First-principles data

rhombohedral Ba4Bi3SiO12 (R-3)
functional: r2SCAN meta-GGA
ρ: 7.75 g/cm³
decomposition energy (negative if stable): 125 meV per atom
cohesive energy (E_coh): 4.87 eV atom⁻¹
D(E_F): 0.17 per eV per atom

CuAu-I InAlAs2
functional: r2SCAN+rVV10
ρ: 4.80 g/cm³
decomposition energy (negative if stable): 12 meV per atom
cohesive energy (E_coh): 3.60 eV atom⁻¹

zinc blende germanium carbide (F-43m)
functional: r2SCAN meta-GGA
ρ: 5.90 g/cm³
decomposition energy (negative if stable): 368 meV per atom
cohesive energy (E_coh): 5.38 eV atom⁻¹

tetragonal Zn3BeSe4 (I-42m)
functional: r2SCAN+rVV10
ρ: 5.16 g/cm³
decomposition energy (negative if stable): 9 meV per atom
cohesive energy (E_coh): 3.32 eV atom⁻¹

triclinic Cs11BaYZr5As12 (P1)
functional: r2SCAN meta-GGA
ρ: 4.19 g/cm³
decomposition energy (negative if stable): 27 meV per atom
cohesive energy (E_coh): 3.49 eV atom⁻¹

rhombohedral V2Mo2O11 (R-3m)
functional: r2SCAN+U
ρ: 3.68 g/cm³
decomposition energy (negative if stable): 90 meV per atom

orthorhombic Ta2O3Cl3 (Ibam)
functional: HSEsol
ρ: 4.41 g/cm³

RbIn4As4 (P-3m1)
functional: r2SCAN meta-GGA
ρ: 5.17 g/cm³
decomposition energy (negative if stable): 56 meV per atom
cohesive energy (E_coh): 2.82 eV atom⁻¹
D(E_F): 0.29 per eV per atom

monoclinic Li13I17 (C2)
functional: r2SCAN+D4
ρ: 4.29 g/cm³
decomposition energy (negative if stable): 19 meV per atom

tetragonal InTa2O4F3 (P4mm)
functional: r2SCAN meta-GGA
ρ: 6.24 g/cm³
decomposition energy (negative if stable): 113 meV per atom
cohesive energy (E_coh): 6.12 eV atom⁻¹

Al5O6(NO2)(OH)2 (P-1)
functional: r2SCAN+rVV10
ρ: 3.27 g/cm³
decomposition energy (negative if stable): 75 meV per atom
cohesive energy (E_coh): 5.64 eV atom⁻¹

FeAl2TiN4 (P3m1)
functional: r2SCAN meta-GGA
ρ: 4.31 g/cm³
decomposition energy (negative if stable): 32 meV per atom
cohesive energy (E_coh): 5.77 eV atom⁻¹
D(E_F): 0.15 per eV per atom

trigonal RbK4Ba (P-3m1)
functional: revTPSS
ρ: 1.40 g/cm³
D(E_F): 1.01 per eV per atom

cubic Tb2Pd2O7 (Fd-3m)
functional: HSE06 hybrid DFT
ρ: 8.23 g/cm³
decomposition energy (negative if stable): -63 meV per atom

cubic Lu3Ga3Mo2O12 (Ia-3d)
functional: r2SCAN+U
ρ: 7.77 g/cm³
decomposition energy (negative if stable): -6 meV per atom

Ca2Bi2O5 (P-1)
functional: r2SCAN meta-GGA
ρ: 6.43 g/cm³
decomposition energy (negative if stable): 7 meV per atom
cohesive energy (E_coh): 4.71 eV atom⁻¹
experiment: density 6.468 g/cm³ (from XRD lattice parameters)

orthorhombic LiGe (Cmcm)
functional: rev-vdW-DF2
ρ: 3.87 g/cm³
D(E_F): 0.22 per eV per atom
experiment: LiGe (I41/a): density 3.75 g/cm³

SnP (R3m)
functional: r2SCAN meta-GGA
ρ: 4.48 g/cm³
decomposition energy (negative if stable): 78 meV per atom
cohesive energy (E_coh): 3.28 eV atom⁻¹
experiment: SnP (hexagonal): density 4.98 g/cm³ (298 K)

tetragonal ZnBeTe2 (P-4m2)
functional: r2SCAN+rVV10
ρ: 5.41 g/cm³
decomposition energy (negative if stable): 18 meV per atom
cohesive energy (E_coh): 3.11 eV atom⁻¹

monoclinic iron(III) niobate (P2/c)
functional: r2SCAN+U
ρ: 5.38 g/cm³
decomposition energy (negative if stable): -19 meV per atom

Hf5N4 (I4/m)
functional: r2SCAN meta-GGA
ρ: 13.62 g/cm³
decomposition energy (negative if stable): 43 meV per atom
cohesive energy (E_coh): 7.37 eV atom⁻¹
D(E_F): 0.44 per eV per atom

monoclinic Li3Ti5O8 (C2)
functional: r2SCAN meta-GGA
ρ: 4.54 g/cm³
decomposition energy (negative if stable): 43 meV per atom
cohesive energy (E_coh): 5.99 eV atom⁻¹
D(E_F): 0.26 per eV per atom

trigonal Ti4SiN3 (P-3m1)
functional: r2SCAN meta-GGA
ρ: 4.98 g/cm³
decomposition energy (negative if stable): 52 meV per atom
cohesive energy (E_coh): 6.33 eV atom⁻¹
D(E_F): 0.41 per eV per atom

CuO (Pnma)
functional: r2SCAN+U
ρ: 6.53 g/cm³
experiment: CuO (tenorite, C2/c): density 6.4 g/cm³

orthorhombic lutetium tritelluride (Cmcm)
functional: rev-vdW-DF2
ρ: 7.94 g/cm³
decomposition energy (negative if stable): 2 meV per atom
D(E_F): 0.26 per eV per atom

trigonal InSCl (P3m1)
functional: r2SCAN+rVV10
ρ: 3.65 g/cm³
decomposition energy (negative if stable): 94 meV per atom
cohesive energy (E_coh): 3.33 eV atom⁻¹

ScMgAl2 (I4/mmm)
functional: r2SCAN+rVV10
ρ: 2.71 g/cm³
decomposition energy (negative if stable): 157 meV per atom
cohesive energy (E_coh): 3.62 eV atom⁻¹
D(E_F): 0.50 per eV per atom

monoclinic RbCrTiV2O8 (Cm)
functional: r2SCAN+U
ρ: 4.63 g/cm³
decomposition energy (negative if stable): 12 meV per atom

AlSiCN (R3m)
functional: r2SCAN meta-GGA
ρ: 3.24 g/cm³
decomposition energy (negative if stable): 52 meV per atom
cohesive energy (E_coh): 6.08 eV atom⁻¹

rhombohedral Mn3Fe5O12 (R-3)
functional: r2SCAN+U
ρ: 5.01 g/cm³
decomposition energy (negative if stable): 20 meV per atom

rhombohedral InHf6N4 (R-3m)
functional: GGA-PBEsol
ρ: 13.18 g/cm³
decomposition energy (negative if stable): 29 meV per atom
D(E_F): 0.30 per eV per atom

monoclinic Rb3CuO2 (P21/c)
functional: r2SCAN+U
ρ: 4.14 g/cm³
decomposition energy (negative if stable): -70 meV per atom